Calculations on Cu₂Mg₃S₄ (P4̄3m, #215) with r²SCAN yield a net magnetic moment of 0.00 μB per atom.
Calculations on Pb₇Hg₃S₁₀ (R3m, #160) with r2SCAN+rVV10 yield a net magnetic moment of 0.00 μB per atom.
With r²SCAN, we obtain for LiBaAs (P63/mmc) a net magnetic moment of 0.00 μB per atom.
Calculations on ScMgIn (P3m1, #156) with r²SCAN yield a net magnetic moment of 0.00 μB per atom.
With r2SCAN+D4, we obtain for HgWTe₂ (P6̄m2, #187) a net magnetic moment of 0.00 μB per atom.
Calculations on TlICl4 (Imma) with r²SCAN yield a net magnetic moment of 0.00 μB per atom.
With r2SCAN+rVV10, we obtain for BaPbBr₄ (C2/c, #15) a net magnetic moment of 0.00 μB per atom.
Calculations on Tl₂Mn(H₂P₂O₇)₂·2H₂O (P1̄, #2) with r2SCAN+U (remark: the magnetic order is undecided) yield a net magnetic moment of 0.16 μB per atom.